Calculated properties

Within BEEF-vdW, Mg5 Zn4(100) surface (I4/mmm, tetragonal) (13.1 Å thick) (remark: doubtful: it includes the strain energy of another functional's geometry) is found to have a surface energy of 0.71 J/m2.
S_Si in beta-MoSi2 (P6_222, hexagonal) (substituted fraction x = 1/18) was studied in vdW-DF3-opt2, where its calculated gap between filled and empty levels equals 0.000 eV.
Sn_In in In2 Pd1 Zr1 (P4/mmm, tetragonal) (substituted fraction x = 1/16) was studied in AM05, where its density of states within about 0.4 eV of the Fermi level equals 0.447 states/eV per atom.
Mo2 Re2 S5 Te3 (Pm, monoclinic) was studied in optB88-vdW, where its density of states within about 0.4 eV of the Fermi level equals 0.427 states/eV per atom.
Sr2YAg2 (P4/mbm) was studied in r2SCAN, where its lattice constant a equals 8.175 Å and its lattice constant c equals 4.706 Å.
Within r2SCAN+SOC, Ag1 Cr1 Te2 (R-3m, rhombohedral) is found to have a net magnetic moment of 0.75 μB/atom.
Within PBEsol, KTlI2 (C2/m) (remark: doubtful: it relaxed to a cell whose proportions differ from the given one's by over 8%) is found to have a hole mass (harmonic mean over directions) of 1.039 m_e, a shear modulus (Hill average) of 6.34 GPa, a Young's modulus (Hill average) of 16.66 GPa, a Poisson's ratio (Hill average) of 0.313, a longitudinal speed of sound in a polycrystal of 2.181 km/s and a transverse speed of sound in a polycrystal of 1.139 km/s.
Within r2SCAN, Mg2CdZnSe4 (P3m1) is found to have a volume of 26.0 Å³/atom.
Within PBEsol, B2 GdAl(110) surface (Pm-3m, cubic) (7.6 Å thick) is found to have a surface energy of 1.22 J/m2.
Within HSE06, CaMgRu2O6 (P312) (remark: not the ground state) is found to have a largest spin moment on one atom of 1.529 μB.
A neutral Ni vacancy in CeNiSb2 (P4/nmm) (32-atom cell, from the pure elements) was studied in optPBE-vdW (remark: doubtful: it includes the strain energy of another functional's geometry), where its formation energy equals 0.19 eV.
Within HSE06, Mo_P in Ag3 P1 Se4 (P-43n, cubic) (substituted fraction x = 1/4) (remark: doubtful: a hybrid seldom loses a moment, so this one has probably kept a false state from its start) is found to have a calculated widest gap near the Fermi level of 0.664 eV, a calculated gap between filled and empty levels of 0.000 eV, a net spin moment of the cell of 0.000 μB and a largest spin moment on one atom of 0.000 μB.
Within LDA, the (110) surface of Fe2CoGe (F-43m) (4.0 Å film) is found to have a net magnetic moment of 1.53 μB/atom.
Within PET-OMat-S (machine-learned potential), a neutral Mo vacancy in Ta3Mo2 (R-3m) (35-atom cell, Ta-rich) is found to have a formation energy of 2.99 eV.
Within HSE06, a slab cut parallel to the (101) plane of La3 N6 Ta2 (t ≈ 12 Å, outermost Ta atoms replaced with V) is found to have a work function of 2.74 eV.
Within r2SCAN, Nb6InS8 (P3) is found to have a bulk modulus of 99 GPa.
Neutral v_O (site 1 of 4) in Hf1 O8 Sn3 (P2, monoclinic) (pure-element reservoirs, 24-atom supercell) was studied in SevenNet-0 (machine-learned potential), where its formation energy equals 4.31 eV.
Neutral v_Sn in Au9 Ba3 Sn2 (C2/m, monoclinic) (periodic cell with 28 atoms) was studied in r2SCAN, where its density of states within about 0.4 eV of the Fermi level equals 0.352 states/eV per atom.
Within r2SCAN, neutral In_Au (site 3 of 7) in Au12 Cu1 In3 (Amm2, orthorhombic) (pure-element reservoirs, 32-atom supercell) is found to have a formation energy of -0.28 eV.
Neutral Te_Sn (next to 2 Sb, 2 Se and 2 Te) in Sb2 Se1 Sn4 Te1 (Fmm2, orthorhombic) (periodic cell with 32 atoms) was studied in r2SCAN, where its density of states within about 0.4 eV of the Fermi level equals 0.398 states/eV per atom.
Sulfur-site vanadium in Ba1 Mg1 O8 S2 (R-3, rhombohedral) (25% V doping) was studied in r2SCAN, where its lattice constant a equals 4.925 Å, its lattice constant c equals 22.32 Å, its mean distance from the doped site to its 4 nearest neighbours equals 1.705 Å and its change in volume per atom equals 2.532 %.
Co2 Ni2 Ru1 Si10 (I4/mmm, tetragonal) was studied in HSE06, where its formation energy equals -0.38 eV/atom.
A nanosheet of 4H-PbI2 (N = 3 layers) was studied in r2SCAN+D3(BJ), where its cleavage energy equals 0.17 J/m2.
Measurements on bulk Ge1 Zr1 (Pnma) find a band gap of 0 eV (metallic, no gap). Ge1 Zr1(001) surface (Pnma, orthorhombic) (8.1 Å thick) was studied in LDA, where its calculated band gap equals 0.00 eV.
In_Mg in Mg1 Rh1 Sb1 (F-43m, cubic) (substituted fraction x = 1/8) was studied in PET-MAD-S 1.6 (machine-learned potential), where its substitution energy equals 0.10 eV.
Co substituting for Cu in L12 AuCu3 (Pm-3m) (1 in 24) was studied in MACE-MPA-0 (machine-learned potential), where its substitution energy equals 0.77 eV.
Within TM, La1 Rh1 (P2_1/m, monoclinic) is found to have a volume of 23.2 Å³/atom.
As2 Au3 La1 (P-1, triclinic) was studied in HSEsol, where its density of states within about 0.4 eV of the Fermi level equals 0.117 states/eV per atom.
Within HSE06, Mn_Fe (site 4 of 5) in B4 Co3 Fe5 (Cm, monoclinic) (substituted fraction x = 1/15) (remark: doubtful: it includes the strain energy of another functional's geometry) is found to have a substitution energy of 0.39 eV.
Ge1 O8 Si1 Sr4 (Cmmm, orthorhombic) was studied in AM05, where its volume equals 12.5 Å³/atom.
The (10-10) surface of Pd6Ge2Sb (P-62m) (18.5 Å film) was studied in HSE06 (remark: doubtful: it includes the strain energy of another functional's geometry), where its surface energy equals 1.28 J/m2.
Al1 Ni7(100) surface (I4/mmm, tetragonal) (7.0 Å thick) was studied in r2SCAN, where its work function equals 4.82 eV.